| formula | symmetry | case | method | polarization anisotropy of the absorption onset [eV] | α(589 nm) [per μm] | theoretical maximum solar cell efficiency for a film 500 nm thick [%] | IPA optical dielectric constant |
|---|---|---|---|---|---|---|---|
| triclinic ordered Se3Br1.5Cl0.5 | P1, triclinic | gap: HSE06, wavelength: 589, thickness: 500 | r2SCAN+D4 with independent particles and HSE06's gap | 0.61 | 14.74 | 26.5 | 8.70 |